Relaxed structures from a DFT study of CH3CH(CH3)NCHCHNC(CH3)CH3 adsorbed on Ni(111)

They can include metastable forms and reference structures, such as a clean host or a free molecule. Learned potentials proposed many of the starting structures, and made any amorphous part.

A slab (C8H15N2Ni100, net moment 62.4 μB), relaxed in rev-vdW-DF2 with the first 50 atoms held:
125
Lattice="12.3637 0 0 -6.1818 10.7072 0 0 0 25" pbc="T T F"
Ni 0 0 6
Ni 2.473 0 6
Ni 4.946 0 6
Ni 7.418 0 6
Ni 9.891 0 6
Ni -1.236 2.141 6
Ni 1.236 2.141 6
Ni 3.709 2.141 6
Ni 6.182 2.141 6
Ni 8.655 2.141 6
Ni -2.473 4.283 6
Ni 0 4.283 6
Ni 2.473 4.283 6
Ni 4.946 4.283 6
Ni 7.418 4.283 6
Ni -3.709 6.424 6
Ni -1.236 6.424 6
Ni 1.236 6.424 6
Ni 3.709 6.424 6
Ni 6.182 6.424 6
Ni -4.946 8.566 6
Ni -2.473 8.566 6
Ni 0 8.566 6
Ni 2.473 8.566 6
Ni 4.946 8.566 6
Ni 0 1.428 8.019
Ni 2.473 1.428 8.019
Ni 4.946 1.428 8.019
Ni 7.418 1.428 8.019
Ni 9.891 1.428 8.019
Ni -1.236 3.569 8.019
Ni 1.236 3.569 8.019
Ni 3.709 3.569 8.019
Ni 6.182 3.569 8.019
Ni 8.655 3.569 8.019
Ni -2.473 5.71 8.019
Ni 0 5.71 8.019
Ni 2.473 5.71 8.019
Ni 4.946 5.71 8.019
Ni 7.418 5.71 8.019
Ni -3.709 7.852 8.019
Ni -1.236 7.852 8.019
Ni 1.236 7.852 8.019
Ni 3.709 7.852 8.019
Ni 6.182 7.852 8.019
Ni -4.946 9.993 8.019
Ni -2.473 9.993 8.019
Ni 0 9.993 8.019
Ni 2.473 9.993 8.019
Ni 4.946 9.993 8.019
Ni 1.235 0.711 10.03
Ni 3.707 0.707 10.031
Ni 6.184 0.71 10.028
Ni 8.656 0.709 10.018
Ni 11.124 0.714 10.026
Ni -0.004 2.857 10.031
Ni 2.473 2.853 10.03
Ni 4.947 2.852 10.027
Ni 7.413 2.859 10.036
Ni 9.886 2.872 10.05
Ni 1.23 4.994 10.034
Ni 3.714 4.995 10.028
Ni 8.644 4.994 10.023
Ni -2.463 7.142 10.01
Ni 0.003 7.137 10.025
Ni 2.477 7.136 10.024
Ni 4.956 7.142 10.049
Ni 7.417 7.146 10.023
Ni -1.235 9.28 10.026
Ni 1.243 9.276 10.025
Ni 3.726 9.267 10.046
Ni -1.26 4.989 10.061
Ni 6.191 5.001 10.07
Ni -3.731 9.267 10.068
Ni 6.18 9.268 10.061
Ni -0.005 0.034 12.011
Ni 2.479 0.018 12.03
Ni 4.948 0.001 12.032
Ni 3.697 2.137 12.032
Ni 6.159 2.11 12.026
Ni 8.65 2.078 12.001
Ni -1.24 2.151 12.021
Ni 1.232 2.152 12.032
Ni -0.017 4.282 12.034
Ni 2.458 4.274 12.032
Ni 4.922 4.254 12.022
Ni -1.198 6.447 12.016
Ni 1.236 6.421 12.029
Ni 3.679 6.4 12.003
Ni -3.636 6.472 11.995
Ni -2.433 8.592 12.02
Ni 0.013 8.57 12.029
Ni 2.466 8.562 12.02
Ni 1.23 10.692 12.028
Ni 3.701 10.7 12.017
Ni 7.405 4.197 12.118
Ni 6.19 6.387 12.076
Ni -4.899 8.588 12.148
Ni 9.847 4.321 12.164
Ni 4.903 8.575 12.171
N 8.553 4.538 13.635
N 6.644 7.711 13.683
C 8.363 5.947 13.833
C 6.949 6.39 13.937
C 5.409 8.314 14.092
H 6.393 10.268 14.269
H 8.983 2.652 14.373
H 4.195 6.497 14.373
H -3.283 6.459 14.497
H 6.267 5.802 14.566
C 8.822 3.657 14.81
C 5.64 9.649 14.788
H -1.41 4.087 14.878
C 4.434 7.452 14.874
H 4.703 10.219 14.863
H 3.491 8 15.007
H 6.704 3.301 15.157
C -2.274 4.065 15.559
C 7.601 3.591 15.726
H 6.02 9.464 15.814
H 4.839 7.223 15.881
H -2.379 5.055 16.028
H 7.418 4.559 16.219
H 10.295 3.338 16.36
H 7.769 2.841 16.513

A slab (C8H15N2Ni100, net moment 63.4 μB), relaxed in rev-vdW-DF2 with the first 50 atoms held:
125
Lattice="12.3637 0 0 -6.1818 10.7072 0 0 0 25" pbc="T T F"
Ni 0 0 6
Ni 2.473 0 6
Ni 4.946 0 6
Ni 7.418 0 6
Ni 9.891 0 6
Ni -1.236 2.141 6
Ni 1.236 2.141 6
Ni 3.709 2.141 6
Ni 6.182 2.141 6
Ni 8.655 2.141 6
Ni -2.473 4.283 6
Ni 0 4.283 6
Ni 2.473 4.283 6
Ni 4.946 4.283 6
Ni 7.418 4.283 6
Ni -3.709 6.424 6
Ni -1.236 6.424 6
Ni 1.236 6.424 6
Ni 3.709 6.424 6
Ni 6.182 6.424 6
Ni -4.946 8.566 6
Ni -2.473 8.566 6
Ni 0 8.566 6
Ni 2.473 8.566 6
Ni 4.946 8.566 6
Ni 0 1.428 8.019
Ni 2.473 1.428 8.019
Ni 4.946 1.428 8.019
Ni 7.418 1.428 8.019
Ni 9.891 1.428 8.019
Ni -1.236 3.569 8.019
Ni 1.236 3.569 8.019
Ni 3.709 3.569 8.019
Ni 6.182 3.569 8.019
Ni 8.655 3.569 8.019
Ni -2.473 5.71 8.019
Ni 0 5.71 8.019
Ni 2.473 5.71 8.019
Ni 4.946 5.71 8.019
Ni 7.418 5.71 8.019
Ni -3.709 7.852 8.019
Ni -1.236 7.852 8.019
Ni 1.236 7.852 8.019
Ni 3.709 7.852 8.019
Ni 6.182 7.852 8.019
Ni -4.946 9.993 8.019
Ni -2.473 9.993 8.019
Ni 0 9.993 8.019
Ni 2.473 9.993 8.019
Ni 4.946 9.993 8.019
Ni 1.229 0.709 10.036
Ni 3.715 0.72 10.023
Ni 6.186 0.718 10.026
Ni 2.471 2.853 10.028
Ni 4.951 2.861 10.028
Ni 7.426 2.852 10.03
Ni -1.236 4.992 10.025
Ni 1.238 4.989 10.027
Ni 3.713 4.998 10.027
Ni 6.18 5.003 10.03
Ni 8.654 4.993 10.026
Ni -2.474 7.136 10.032
Ni 0 7.136 10.032
Ni 2.474 7.132 10.02
Ni 7.414 7.141 10.028
Ni -3.71 9.281 10.026
Ni -1.238 9.282 10.03
Ni 1.231 9.282 10.021
Ni 3.712 9.286 10.034
Ni 8.675 0.702 10.06
Ni 11.13 0.711 10.083
Ni -0.013 2.841 10.052
Ni 9.905 2.839 10.054
Ni 4.947 7.164 10.059
Ni 6.178 9.291 10.056
Ni 2.534 0 12.006
Ni 4.952 0.002 12.031
Ni 7.38 0.001 12.022
Ni 6.174 2.149 12.031
Ni 8.622 2.141 12.02
Ni 1.283 2.166 12.011
Ni 3.726 2.152 12.028
Ni 0.006 4.305 12.012
Ni 2.477 4.29 12.031
Ni 4.944 4.289 12.031
Ni 7.406 4.289 12.028
Ni 9.872 4.303 12.009
Ni -1.244 6.426 12.029
Ni 1.222 6.412 12.03
Ni 3.699 6.409 12.019
Ni 6.175 6.43 12.028
Ni 8.65 6.421 12.029
Ni -4.913 8.538 12.014
Ni 2.401 8.524 11.988
Ni -2.468 8.56 12.032
Ni -0.023 8.559 12.03
Ni 0.116 0.012 12.131
Ni 4.901 8.569 12.116
Ni 3.637 10.673 12.133
Ni 11.096 2.176 12.167
N 4.382 9.693 13.64
C -0.04 0.757 13.989
N -0.951 1.861 14.014
C 5.695 10.099 13.959
H 2.689 8.628 14.201
H 9.569 3.661 14.292
H 0.928 0.932 14.474
H 6.339 9.371 14.471
C 3.548 9.098 14.727
H 4.687 7.248 14.828
H -1.433 4.633 14.889
H 8.65 0.251 15.028
C -1.168 2.523 15.112
C -2.039 3.73 15.097
C 4.272 8.007 15.51
C 2.996 10.202 15.628
H 9.821 3.876 16.063
H 5.088 8.416 16.127
H 3.561 7.511 16.186
H 3.808 10.693 16.188
C -0.503 2.157 16.407
H 2.291 9.774 16.355
H -0.218 1.099 16.453
H 0.418 2.759 16.525
H -1.155 2.396 17.256

A slab (C8H15N2Ni100, net moment 63 μB), relaxed in rev-vdW-DF2 with the first 50 atoms held:
125
Lattice="12.3637 0 0 -6.1818 10.7072 0 0 0 25" pbc="T T F"
Ni 0 0 6
Ni 2.473 0 6
Ni 4.946 0 6
Ni 7.418 0 6
Ni 9.891 0 6
Ni -1.236 2.141 6
Ni 1.236 2.141 6
Ni 3.709 2.141 6
Ni 6.182 2.141 6
Ni 8.655 2.141 6
Ni -2.473 4.283 6
Ni 0 4.283 6
Ni 2.473 4.283 6
Ni 4.946 4.283 6
Ni 7.418 4.283 6
Ni -3.709 6.424 6
Ni -1.236 6.424 6
Ni 1.236 6.424 6
Ni 3.709 6.424 6
Ni 6.182 6.424 6
Ni -4.946 8.566 6
Ni -2.473 8.566 6
Ni 0 8.566 6
Ni 2.473 8.566 6
Ni 4.946 8.566 6
Ni 0 1.428 8.019
Ni 2.473 1.428 8.019
Ni 4.946 1.428 8.019
Ni 7.418 1.428 8.019
Ni 9.891 1.428 8.019
Ni -1.236 3.569 8.019
Ni 1.236 3.569 8.019
Ni 3.709 3.569 8.019
Ni 6.182 3.569 8.019
Ni 8.655 3.569 8.019
Ni -2.473 5.71 8.019
Ni 0 5.71 8.019
Ni 2.473 5.71 8.019
Ni 4.946 5.71 8.019
Ni 7.418 5.71 8.019
Ni -3.709 7.852 8.019
Ni -1.236 7.852 8.019
Ni 1.236 7.852 8.019
Ni 3.709 7.852 8.019
Ni 6.182 7.852 8.019
Ni -4.946 9.993 8.019
Ni -2.473 9.993 8.019
Ni 0 9.993 8.019
Ni 2.473 9.993 8.019
Ni 4.946 9.993 8.019
Ni 1.241 0.711 10.027
Ni 3.711 0.717 10.03
Ni 6.179 0.716 10.031
Ni 8.652 0.713 10.032
Ni 11.128 0.71 10.031
Ni -0.001 2.849 10.024
Ni 4.942 2.87 10.044
Ni 7.411 2.858 10.032
Ni 9.887 2.854 10.033
Ni -1.242 5 10.021
Ni 1.238 4.999 10.038
Ni 3.699 4.995 10.036
Ni 8.649 4.999 10.025
Ni -2.469 7.14 10.024
Ni 2.48 7.135 10.04
Ni 4.955 7.136 10.037
Ni -3.702 9.276 10.026
Ni -1.228 9.274 10.032
Ni 1.237 9.277 10.03
Ni 3.712 9.275 10.027
Ni 6.188 9.278 10.022
Ni 2.47 2.87 10.059
Ni 6.173 5.009 10.056
Ni 0.027 7.125 10.066
Ni 7.405 7.13 10.056
Ni -0.003 0.005 12.033
Ni 7.408 0.005 12.032
Ni 9.881 0.01 12.033
Ni 1.207 2.102 12.026
Ni 3.692 2.114 12.027
Ni 6.175 2.133 12.029
Ni 8.643 2.137 12.034
Ni 11.105 2.128 12.032
Ni -0.077 4.248 11.994
Ni 7.435 4.268 12.015
Ni 9.872 4.279 12.03
Ni -3.681 6.428 12.017
Ni -1.243 6.424 12.023
Ni 3.73 6.474 12.042
Ni -4.924 8.595 12.016
Ni -2.463 8.569 12.029
Ni 0.005 8.559 12.034
Ni 2.466 8.601 12.014
Ni 4.953 8.623 12.006
Ni -3.708 10.703 12.031
Ni -1.237 10.7 12.032
Ni 2.376 4.213 12.116
Ni 4.917 4.256 12.063
Ni 1.243 6.394 12.152
Ni 6.244 6.473 12.168
N 2.044 5.379 13.644
C 4.51 5.507 13.695
H 4.569 4.391 13.901
C 3.213 6.12 13.928
N 5.721 6.229 13.975
H 0.24 4.6 14.3
H 3.143 6.982 14.606
H 7.557 8.002 14.585
C 1.134 5.044 14.781
H 0.254 7.03 14.89
H 8.349 6.477 14.997
H 2.072 3.105 15.07
C 6.22 6.422 15.154
C 7.517 7.148 15.282
C 0.687 6.276 15.566
C 1.774 3.979 15.669
H 1.519 6.736 16.122
H 2.663 4.374 16.186
H 4.697 5.282 16.196
H -0.079 5.984 16.299
H 7.686 7.496 16.31
H 1.058 3.649 16.437
C 5.572 5.908 16.401
H 6.306 5.326 16.981
H 5.266 6.753 17.041

A slab (C8H15N2Ni100, net moment 62.8 μB), relaxed in rev-vdW-DF2 with the first 50 atoms held:
125
Lattice="12.3637 0 0 -6.1818 10.7072 0 0 0 25" pbc="T T F"
Ni 0 0 6
Ni 2.473 0 6
Ni 4.946 0 6
Ni 7.418 0 6
Ni 9.891 0 6
Ni -1.236 2.141 6
Ni 1.236 2.141 6
Ni 3.709 2.141 6
Ni 6.182 2.141 6
Ni 8.655 2.141 6
Ni -2.473 4.283 6
Ni 0 4.283 6
Ni 2.473 4.283 6
Ni 4.946 4.283 6
Ni 7.418 4.283 6
Ni -3.709 6.424 6
Ni -1.236 6.424 6
Ni 1.236 6.424 6
Ni 3.709 6.424 6
Ni 6.182 6.424 6
Ni -4.946 8.566 6
Ni -2.473 8.566 6
Ni 0 8.566 6
Ni 2.473 8.566 6
Ni 4.946 8.566 6
Ni 0 1.428 8.019
Ni 2.473 1.428 8.019
Ni 4.946 1.428 8.019
Ni 7.418 1.428 8.019
Ni 9.891 1.428 8.019
Ni -1.236 3.569 8.019
Ni 1.236 3.569 8.019
Ni 3.709 3.569 8.019
Ni 6.182 3.569 8.019
Ni 8.655 3.569 8.019
Ni -2.473 5.71 8.019
Ni 0 5.71 8.019
Ni 2.473 5.71 8.019
Ni 4.946 5.71 8.019
Ni 7.418 5.71 8.019
Ni -3.709 7.852 8.019
Ni -1.236 7.852 8.019
Ni 1.236 7.852 8.019
Ni 3.709 7.852 8.019
Ni 6.182 7.852 8.019
Ni -4.946 9.993 8.019
Ni -2.473 9.993 8.019
Ni 0 9.993 8.019
Ni 2.473 9.993 8.019
Ni 4.946 9.993 8.019
Ni 3.71 0.713 10.025
Ni 6.186 0.728 10.031
Ni 8.654 0.722 10.025
Ni 0 2.847 10.032
Ni 2.471 2.847 10.033
Ni 9.897 2.843 10.026
Ni 4.95 2.86 10.029
Ni -1.233 4.997 10.023
Ni 1.236 4.995 10.03
Ni 3.708 4.994 10.025
Ni 8.653 5 10.041
Ni -0.004 7.143 10.026
Ni 2.465 7.142 10.021
Ni 4.946 7.132 10.021
Ni -3.715 9.271 10.031
Ni -1.24 9.282 10.028
Ni 1.23 9.29 10.025
Ni 3.705 9.282 10.016
Ni 6.191 9.274 10.043
Ni 1.222 0.695 10.054
Ni 11.148 0.692 10.061
Ni 7.421 2.889 10.068
Ni 6.186 5.006 10.055
Ni -2.492 7.129 10.055
Ni 7.412 7.131 10.056
Ni 2.511 0.021 12.003
Ni 4.964 0.014 12.029
Ni 7.414 0.011 12.03
Ni 9.87 0.01 12.016
Ni -1.217 2.111 12.037
Ni 1.232 2.133 12.026
Ni 3.712 2.142 12.027
Ni 8.658 2.139 12.027
Ni 6.188 2.161 12.034
Ni -2.413 4.24 11.998
Ni 0.012 4.271 12.031
Ni 2.458 4.271 12.032
Ni 4.906 4.261 12.018
Ni -1.206 6.423 12.019
Ni 1.219 6.421 12.031
Ni 3.635 6.415 12.008
Ni -2.43 8.571 12.016
Ni 0.003 8.575 12.03
Ni 2.438 8.571 12.017
Ni 4.868 8.573 11.973
Ni -3.65 6.416 12.115
Ni 6.046 6.432 12.111
Ni -4.889 8.572 12.067
Ni 7.448 4.322 12.157
Ni 6.191 10.646 12.247
N 7.926 5.555 13.636
N 6.932 8.516 13.861
C 6.633 6.021 13.973
C 6.168 7.388 14.039
C 6.45 9.818 14.161
H 9.649 4.582 14.268
H -3.842 10.525 14.297
H 4.297 9.425 14.448
H 6.013 5.329 14.557
H 5.201 7.487 14.551
H 1.111 1.026 14.793
C 8.757 5.02 14.762
C -4.817 10.665 14.799
H 7.699 3.121 14.868
C 5.144 9.935 14.933
H 11.055 0.287 15.037
H -2.608 6.927 15.055
C 8.058 3.912 15.546
C -3.149 6.176 15.649
H -4.688 10.342 15.852
H 5.271 9.512 15.951
H 7.208 4.292 16.133
H 8.352 6.667 16.128
H 8.772 3.463 16.252
H -2.482 5.802 16.44
